Calculated properties

Formula & Symmetry & Case & Functional & Lattice thermal conductivity [W/(m K)] & Isotopically pure lattice thermal conductivity [W/(m K)] & Lattice thermal conductivity in 100 nm grains [W/(m K)] & Lattice thermal diffusivity [mm²/s] & Isochoric heat capacity [MJ/(m³ K)] & Heat capacity weighted anharmonic linewidth percent of frequency \\
\hline
CaTi2SnO6 & Amm2 & temperature: 300 K & r²SCAN & 5.2 & 5.3 & 3.9 & 2.1 & 2.52 & 2.5 \\